Computed values

AgSbS in C2/m (at 1.5 GPa) was studied in HSEsol (remark: doubtful: this method may have relaxed the cell to another structure than the given one), where its calculated lowest direct band-gap energy E$_{dir}$ equals 0.789 eV.
Y$_2$CN$_2$O$_2$ in P$\bar{3}$m1, No. 164 was studied in DD-RSH-CAM, where its calculated lowest direct band-gap energy E$_{dir}$ equals 6.190 eV.
Within r2SCAN+rVV10, SnPdZr in F$\bar{4}$3m, No. 216 is found to have a calculated lowest direct band-gap energy E$_{dir}$ of 1.278 eV.
Pb2Sn2SeTe3 in R3m (+1% biaxial strain in the (0001) plane) was studied in HSE06 hybrid DFT (remark: doubtful: the cells may differ in a second way, such as a distortion that only some of them made, so their differences needn't come from the stated change), where its calculated lowest direct band-gap energy E$_{dir}$ equals 0.594 eV.
Within GW (G0W0 from HSE06), Li$_2$H$_6$PtO$_6$ in P$\bar{3}$, No. 147 (-2.25% biaxial strain in the (0001) plane) is found to have a calculated lowest direct band-gap energy E$_{dir}$ of 6.152 eV.
Within HISS+SOC, GaKRbF$_5$ in Pmmm, No. 47 is found to have a calculated lowest direct band-gap energy E$_{dir}$ of 9.146 eV.
ordered Cs$_{0.5}$Rb$_{0.5}$BrF in I4mm, No. 107 (at 1 GPa) was studied in r2SCAN meta-GGA, where its calculated lowest direct band-gap energy E$_{dir}$ equals 2.822 eV.
Within HSE06 hybrid DFT, Mg$_2$BaSb$_2$ in P$\bar{3}$m1, No. 164 is found to have a calculated lowest direct band-gap energy E$_{dir}$ of 2.100 eV.
Within HISS, β-As$_2$Te$_3$ (-3% uniaxial strain along [0001]) is found to have a calculated lowest direct band-gap energy E$_{dir}$ of 0.443 eV. Experimentally, unstrained As2Te3 (C2/m) has a band gap of 1.0 eV (298 K).
IrSrRbH$_6$ in F$\bar{4}$3m, No. 216 was studied in HSE06 hybrid DFT, where its calculated lowest direct band-gap energy E$_{dir}$ equals 4.488 eV.
Within r2SCAN+SOC, Zn$_2$Pb$_2$CdSe$_5$ in R3m, No. 160 is found to have a calculated lowest direct band-gap energy E$_{dir}$ of 1.312 eV.
Pb$_2$SrO$_2$I$_2$ in C2/m, No. 12 was studied in HSE06 hybrid DFT, where its calculated lowest direct band-gap energy E$_{dir}$ equals 3.454 eV.